YAu2Ga2 in I4/mmm, neutral native gold interstitial, pure-element reservoirs, 25-atom supercell by LDA (remark: doubtful: it includes the strain energy of another functional's geometry) => formation energy E_f 0.5 eV
Ca2SnGeSe4 in P2/m, neutral Se vacancy (next to 3 Ca, 2 Ge and 1 Sn), 32-atom cell, from the pure elements by HSE (remark: doubtful: it includes the strain energy of another functional's geometry) => formation energy E_f 2.9 eV
Nb6SnS8 in P-3, neutral O interstitial, 30-atom cell, from the pure elements by TM (remark: doubtful: it includes the strain energy of another functional's geometry) => formation energy E_f -2.2 eV
ReTe2, neutral Te vacancy (site 3 of 4) in a sheet, 36-atom cell, Te-rich by HSE => formation energy E_f 2.7 eV
Hf2Zr2S3Se5 in P1, neutral vacant zirconium site (next to 4 S and 2 Se), pure-element reservoirs, 24-atom supercell by HSE06+D3(BJ) (remark: doubtful: it includes the strain energy of another functional's geometry) => formation energy E_f 7.4 eV
Cs2CaMnF6 in Fm-3m, neutral F vacancy, 30-atom cell, from the pure elements by LDA (remark: doubtful: it includes the strain energy of another functional's geometry) => formation energy E_f 6.6 eV
Fe4Co5Ni7 in P2/m, neutral Fe vacancy (site 3 of 4), 32-atom cell, from the pure elements by r²SCAN => formation energy E_f 2.3 eV
Cs2AuAs in Cmcm, neutral vacant arsenic site, pure-element reservoirs, 32-atom supercell by GGA-PBEsol => formation energy E_f 2.6 eV
CoCu2Al3 in P3m1, neutral C interstitial, 54-atom cell, from the pure elements by MACE-MPA-0 (machine-learned potential) => formation energy E_f 0.9 eV
MnPd6In in P4/mmm, neutral antisite palladium on the indium sublattice, pure-element reservoirs, 32-atom supercell by r2SCAN+rVV10 => formation energy E_f 1.8 eV
Cd7HgS7Se in R3m, neutral native sulfur interstitial, pure-element reservoirs, 48-atom supercell by HSE => formation energy E_f 1.6 eV
Ti2V8GeSi5 in P1, neutral antisite titanium on the vanadium sublattice (site 4 of 4), pure-element reservoirs, 32-atom supercell by r2SCAN+SOC (remark: doubtful: it includes the strain energy of another functional's geometry) => formation energy E_f -0.3 eV
Sc3Pd2Ge4 in C2/m, neutral H interstitial, 27-atom cell, from the pure elements by HSE (remark: doubtful: it includes the strain energy of another functional's geometry) => formation energy E_f 0.4 eV
TiNiSi-type MnNiGe, neutral vacant manganese site, pure-element reservoirs, 24-atom supercell by r²SCAN => formation energy E_f 1.3 eV
Ca2AlGeAs in P-1, neutral vacant calcium site (8-fold site), pure-element reservoirs, 30-atom supercell by PET-OMAD-S (machine-learned potential) => formation energy E_f 2.9 eV
Gd3CuSnS7 in P63, neutral vacant sulfur site (site 1 of 3), pure-element reservoirs, 24-atom supercell by HSE (remark: doubtful: it includes the strain energy of another functional's geometry) => formation energy E_f 1.4 eV
Ta3Mo5 in P4/mmm, neutral Ta-on-Mo antisite (next to 8 Mo), 32-atom cell, Ta-rich by r2SCAN+SOC => formation energy E_f -0.5 eV
Ba3Ga2 in P4/mbm, neutral Ga vacancy, 40-atom cell, Ba-rich by HSE (remark: doubtful: it includes the strain energy of another functional's geometry) => formation energy E_f 0.1 eV
CaYAgAl in F-43m, neutral vacant silver site, pure-element reservoirs, 32-atom supercell by HSE (remark: doubtful: it includes the strain energy of another functional's geometry) => formation energy E_f 1.1 eV
Mg2Sc3GaO8 in Cm, neutral antisite gallium on the scandium sublattice (site 1 of 3), pure-element reservoirs, 28-atom supercell by r²SCAN => formation energy E_f 5.4 eV
Mg3Y3PdAuCu in P3, neutral vacant yttrium site, pure-element reservoirs, 27-atom supercell by AM05 (remark: doubtful: it includes the strain energy of another functional's geometry) => formation energy E_f 3.0 eV
CaYAu2Ga4 in Amm2, neutral antisite gold on the calcium sublattice, pure-element reservoirs, 32-atom supercell by vdW-DF-C09 (remark: doubtful: it includes the strain energy of another functional's geometry) => formation energy E_f 2.6 eV
La2Pt4Al3Si in P-4m2, neutral vacant lanthanum site, pure-element reservoirs, 30-atom supercell by GGA-PBEsol => formation energy E_f 4.3 eV
MgCd3Zn2O6 in Cm, neutral antisite cadmium on the zinc sublattice (site 1 of 2), pure-element reservoirs, 24-atom supercell by LDA (remark: doubtful: it includes the strain energy of another functional's geometry) => formation energy E_f 1.0 eV